Calculated properties

Ag₃P₁₁ in Cm, (001) plane strained biaxially by -4.5%, remaining dimensions unchanged
functional: PBE0
calculated band gap: 1.95 eV

Ta₅Al in C2/m
functional: HISS
calculated band gap: 0.00 eV

CrIr₂Ge in Fm-3m
functional: DFT-HSE06
calculated band gap: 0.00 eV

W in Pm-3n, -1.5% uniaxial strain along [110]
functional: DFT-HSE06
calculated band gap: 0.00 eV
experimental value: unstrained W (β, Pm-3n): band gap = 0 eV (a metal, no gap)

C6H16B2Cl4N2 in P-1, +4.5% biaxial strain in the (001) plane
functional: r2SCAN+D3(BJ)-ATM
calculated band gap: 6.42 eV

Au5Sn in R32, +1.5% shear strain between [0001] and [1-100]
functional: DFT-HSE06
calculated band gap: 0.00 eV
experimental value: unstrained Au5Sn (R32): band gap = 0 eV (a metal, no gap)

ZrFeGa₅ in P4/mmm
functional: DFT-PBEsol
calculated band gap: 0.00 eV

MgZn2SSe2 in Imm2
functional: DFT-HSE06
calculated band gap: 2.83 eV

SrCd₆ZnAg₃ in Amm2, at a pressure of 4 GPa
functional: DFT-HSE06
calculated band gap: 0.00 eV

InNbO₄ in P2₁2₁2
functional: BEEF-vdW
calculated band gap: 2.34 eV

Ag₂MnGaSe₄ in Fmm2
functional: DFT-HSE06
calculated band gap: 0.00 eV

TaPtSi in Cmcm
functional: DFT-r2SCAN
calculated band gap: 0.00 eV